[GGA-PBEsol] orthorhombic AuSn intermetallic (#63), under -1.5% of biaxial strain in the (11-20) plane: density of states within about 0.4 eV of the Fermi level = 0.358 states/eV per atom
[revPBE] tetragonal SrCu2Sb2 (strontium copper antimonide) (#129): density of states within about 0.4 eV of the Fermi level = 0.308 states/eV per atom
[r2SCAN meta-GGA] trigonal PdNiSi (palladium nickel silicide) (#157), substitutional Sb impurity at the Si site (Sb_Si) (next to 6 Ni and 3 Pd), 1 in 9: density of states within about 0.4 eV of the Fermi level = 0.226 states/eV per atom
[GGA-PBEsol] hexagonal TiMoCS (#187), substitutional P impurity at the S site (P_S) (next to 6 Mo), 25% P: density of states within about 0.4 eV of the Fermi level = 0.496 states/eV per atom
[DFT-LDA] rock-salt ZrN, substitutional H impurity at the N site (H_N), 1 in 16: density of states within about 0.4 eV of the Fermi level = 0.326 states/eV per atom
[GGA-PBE] hexagonal Ni2SbTe2 (#194): density of states within about 0.4 eV of the Fermi level = 0.532 states/eV per atom
[DFT-LDA] orthorhombic MoGe2 (molybdenum germanide) (#62), substitutional Si impurity at the Ge site (Si_Ge) (10-fold site), 6.25% Si: density of states within about 0.4 eV of the Fermi level = 0.140 states/eV per atom
[r2SCAN meta-GGA] monoclinic ordered Sn0.25Si0.125Ge0.625 (#8): density of states within about 0.4 eV of the Fermi level = 0.062 states/eV per atom